crystal, space group, case, functional, remark, result
α-cristobalite SiO₂(101) with a single-silanol density of 4.9 nm⁻², -, "band of the O-H stretch of OH bonded to Hf (one mode per cell) at the reacting site after the step Hf-O-H* + TiCl4 → Hf-O-TiCl3* + HCl (earlier: HfCl4 binds at O-H and loses Cl as HCl, then H2O replaces the grafted group's Cl with OH, releasing HCl (three times)), 1.6 nm² surface cell", r²SCAN+rVV10, the product may have lower forms, d_avg of the bonds involved in the stretching mode 0.958 angstrom; Cartesian interatomic force constant along the bond 51.3 eV/Å²
reaction Ru(EtCp)(dmpd)* → Ru(cyclo[C(CH2CH3)CCHCHCH])(dmpd)* + H* on Ru(10-15) precovered with 5.9 O per nm², -, "1.69 nm² cell, dmpd: 2,4-dimethylpentadienyl", rev-vdW-DF2, "the layer rearranges into a higher form than its reference, and a lower one may exist; the search may have missed a lower arrangement of the layer", "dTS(C-H), breaking bond 1.54 angstrom; modulus of the imaginary harmonic frequency of the transition structure on a rigid slab 849 cm⁻¹; q_Bader(ads) at the TS 0.00 e; ZPE correction to Ea,fwd -0.21 eV"
tetragonal ordered Mg₀.₅Zn₀.₅Se, P4̄m2, "Ta_Mg, ordered alloy, elemental reference states for all atomic chemical potentials", rev-vdW-DF2 with HSE06 band edges, not checked against measurements, defect formation energy E^f for a mid-gap Fermi level 3.58 eV; favoured charge state with the Fermi energy at the middle of the band gap 2 e
Al(N(CH3)2)3 adsorbed on Al-terminated RuAl(100) precovered with 2.5 (Cp) per nm², -, supercell area of 1.61 nm², rev-vdW-DF2, this method missed its lab check on clean surfaces, adsorption energy E_ads (negative = bound) -0.91 eV; ΔE_ads relative to the clean surface (positive = weaker adsorption) 2.05 eV
reaction Ti(N(CH3)2)2Cl2* + SiI3* → Ti(N(CH3)2)2Cl* + SiClI3* on Si-terminated C49-TiSi2(021) (axes a < c < b), -, -, rev-vdW-DF2, this method puts whole depositions too far uphill; the surface itself rearranges; an adsorbate has partly split, ΔE_rxn (species adsorbed separately) 1.31 eV
"hydroxylated monoclinic-phase HfO₂ (1̄11), OH site density 2.3 per nm² terminal plus 2.3 per nm² bridging", -, "reaction O-H* + HfCl4 → O-HfCl3* + HCl (first ligand exchange), 1.31 nm² supercell", ωB97M-V//r²SCAN+rVV10, r2SCAN+rVV10 missed its lab check on barriers; other bonds change too, Ea from the adsorbed state 1.21 eV
GaAlAs2 (P-4m2) with Be on 6.25% of the Al sites (6.8×10²⁰ cm⁻³), -, "ordered alloy, periodic array of neutral dopants, at the undoped r2SCAN lattice, no spin-orbit coupling", r²SCAN, not checked against measurements, "ΔE_VBM (doped minus undoped, host cores aligned) 0.074 eV; unfolded spectral weight of the valence band maximum 99 %; atom-projected weight of Be at the valence band edge EV 0.7 %; change in CBM energy due to doping, with the host atom cores as reference 0.040 eV; spectral weight retained by the conduction band edge 100 %; CBM weight on Be 0.3 %"
first transition state for Al–N bond cleavage in Al(OH)₂(H₂O)-NHAl(OH)₂(H₂O) (AlN cluster model) by HF in water, -, "3 further explicit waters, etchant at 1 mol/L, a path on which the metal first binds the new group; at this point: Al-F forms", B3LYP-D4/C-PCM, -, "Al–N(leaving group) distance 1.908 angstrom; magnitude of the imaginary vibrational frequency 94 cm⁻¹; r(Al–F, forming) 2.594 angstrom; forming bond–leaving group bond angle 78 degrees"
non-crystalline Ga-Zn oxide of metal composition Ga:Zn = 1:1, -, "Ga atom (bonded to 5 O at 1.85 to 1.99 Å), quenched structure 8, no defects", LAK on r²SCAN geometries, such values missed their lab check; a learned potential made the glass, ⁷¹Ga NMR quadrupolar coupling parameter C_Q 14.1 MHz
isolated Hf adatom at the A-type step (square microfacet) of Ag(111), -, -, GGA-PBEsol, "the adatom is metastable, as it's lower once it enters or rearranges the surface", E(step foot) − E(terrace) -1.090 eV
the reaction MoF5* → MoF4* + F* on Si-terminated Mo3Si(110) precovered with 5.9 CH3 per nm², -, 1.35 nm² cell, harmonic transition-state theory on r²SCAN+rVV10//rev-vdW-DF2, "the same calculation in rev-vdW-DF2 missed its lab check on clean surfaces' barriers; the surface itself rearranges; the layer rearranges into a higher form than its reference, and a lower one may exist; may be too fast, as any rise to the separated fragments isn't counted; further bonds break past the saddle", "log10 of the reactive sticking coefficient at 300 °C, neglecting site blocking by the layer 0.0"
"interstitial hydrogen near the SiO₂-on-Si₀.₇₅Ge₀.₂₅(001) interface, Si₀.₇₅Ge₀.₂₅ strained to Si", -, "0.9 Å into the amorphous SiO2 from interface 2, bonded to 1 O at charge +1, bonded to 1 Si at charge -1, Fermi level at the VBM of Si0.75Ge0.25, against H2 molecules", r²SCAN, one site in one model; a lower state of another sort isn't counted; not checked against measurements, ΔHf (q = -1) 1.65 eV
non-crystalline In-Ga oxide of metal composition In:Ga = 2:1, -, "O atom (bonded to 2 In and 1 Ga; 2.72 Å from the defect) at an O vacancy holding one H (charge +1; as H on metal; the missing O was bonded to 2 In and 2 Ga; nearest metals In at 1.9 Å, Ga at 2.0 Å, In at 2.1 Å, Ga at 2.9 Å and Ga at 3.6 Å)", r²SCAN, such values missed their lab check; a learned potential made the glass; includes a lasting rearrangement of the glass, ¹⁷O QCC (C_Q) 4.89 MHz; asymmetry parameter of the nuclear quadrupole interaction 0.05
Si dangling bond back-bonded to three Si atoms near the HfSiO₄/Si(001) interface, -, "0.5 Å into the Si from interface 2, the lower (001) face of Si against HfSiO4, total charge 0, reaction: Si• + H2O → Si-OH + H", LC-ωPBE, "one path at one site in one model; the released atom ends up bonded, not free; an end point may not be fully relaxed; the path dips below its start; not checked against measurements", reaction energy -0.23 eV
wurtzite AlN with Sr on 8.33% of the cation sites and Zr on 8.33% of the cation sites, -, "stress-free, one quasi-random Al40Sr4Zr4N48 cell, uniform polarization reversal through the layered hexagonal structure", r²SCAN+rVV10, not checked against measurements, "energy barrier for polarization reversal 262.8 meV per formula unit; ΔE between final and initial polarization states, E_final − E_initial, with dopants kept on their original sites 25.2 meV per formula unit; half the switched polarization along c 123.1 μC/cm2"
SiO₂ on (112̄0) 4H-SiC, -, O atom (bonded to 2 Si at 1.61 Å with an angle of 164°; 2.0 Å from the defect's centre; 4.1 Å into the amorphous SiO2 from the interface) at an O vacancy (charge 0; 4.4 Å into the amorphous SiO2 from the interface) in a stack, HSE06 ΔSCF, atoms' shifts narrowly missed their lab check; one small model of the interface, O 1s binding energy shift relative to the average inside the defect-free amorphous SiO₂ -0.16 eV